Calculated properties

When Mg₃Zn₃SSe₅ in P3m1 (in the Cd₃Zn₃SSe₅ lattice) is calculated with DFT-PBE, the directional harmonic mean hole mass ⟨1/mh*⟩⁻¹ is 0.421 m_e. We ran PBEsol+D3(BJ) on ordered Sn₀.₂₅Si₀.₂₅Ge₀.₅O₂ in P2/m ([001], [010] shear strain component = +1.12%) (remark: doubtful: the differences between the cells may be largely numerical noise or rounding) and found that its directional harmonic mean hole mass ⟨1/mh*⟩⁻¹ is 1.439 m_e. We ran DFT-PBEsol on Rb₄TiPtBr₁₂ in P3̄m1 (remark: doubtful) and found that its directional harmonic mean hole mass ⟨1/mh*⟩⁻¹ is 1.262 m_e. We ran DFT-PBE on GeSi₂N₄ in P2₁/m and found that its directional harmonic mean hole mass ⟨1/mh*⟩⁻¹ is 1.162 m_e.